crystal & symmetry & case & expt. & method & remark & formation energy from the elements [eV per atom] \\
\hline
As4Ga3In2N & No. 160 & - & - & DFT-PBE & - & -0.08 \\
PbSiSn2 & No. 25 & - & - & DFT-PBEsol & - & 0.22 \\
C3GeSnTi3 & No. 156 & - & - & rVV10 & - & -0.05 \\
AlSnZn6 & No. 166 & - & - & DFT-PBE & - & 0.11 \\
AgCoFe2 & No. 65 & - & - & DFT (LDA) & doubtful: it includes the strain energy of another functional's geometry & 0.32 \\
GaMgN4SnY & No. 6 & - & - & DFT (r2SCAN) & - & -0.75 \\
I6KRbSn2 & No. 123 & - & - & DFT (r2SCAN) & doubtful: it includes the strain energy of another functional's geometry & -1.08 \\
CrN3Ti2 & No. 71 & - & - & DFT (LDA) & doubtful: it includes the strain energy of another functional's geometry & -1.95 \\
LaO6Ti2Y & No. 225 & - & - & SevenNet-0 (machine-learned potential) & - & -3.11 \\
Ge5Pb4Sn & No. 44 & - & - & SCAN & - & 0.18 \\
CdMnSeTe & No. 160 & - & - & DFT-PBE & not the ground state; doubtful: it includes the strain energy of another functional's geometry & -0.35 \\
CsF6Mg2Rb & No. 123 & - & - & PET-MAD-S 1.6 (machine-learned potential) & - & -3.52 \\
NiCu7 & C2/m & - & - & DFT (LDA) & - & 0.00 \\
ReS2Se2Zr & No. 187 & - & - & rev-vdW-DF2 & - & -0.72 \\
Ti3Nb3C2N4 & P3m1 & - & - & MACE-MPA-0 (machine-learned potential) & - & -1.17 \\
N2ScTa & No. 194 & - & - & DFT-PBE & doubtful: it includes the strain energy of another functional's geometry & -1.87 \\
Ge5SnTe6 & No. 6 & - & - & PET-MAD-S 1.6 (machine-learned potential) & - & -0.07 \\
CsCl-type NbRu & - & - & - & DFT-PBE & - & -0.17 \\
C6Si5Ti & No. 157 & - & - & DFT-PBE & - & -0.20 \\
AsIn2P & No. 160 & - & - & DFT-PBE & - & -0.23 \\
Cu2O4PbSi & No. 47 & - & - & PBE+D3 & doubtful: it includes the strain energy of another functional's geometry & -0.89 \\
BiNbSi2 & No. 186 & - & - & r2SCAN+D3(BJ)-ATM & - & 0.69 \\
Cu2MnTlF7 & C2/c & - & - & PBE+U & - & -2.20 \\
6H-CSi & - & started as P63mc (form 2) & formation enthalpy -65.2 kJ/mol (6H, 298 K) & r2SCAN+D3(BJ) & - & -0.38 \\